Computed values

a free-standing (111) film of 5 cation layers cut from polar orthorhombic (Pca21) ZrO2, polar axis c, with 1 × (O added as a peroxide) on each face per 46 Å² cell / r²SCAN+rVV10 (remark: not checked against measurements; it may have no barrier to the lower form; only metastable) / change from the bulk in the spacing between cation layers 3 and 4 (counted from the polarization's positive face) 0.6 % / change from the bulk in the spacing between cation layers 4 and 5 (counted from the polarization's positive face) 0.7 %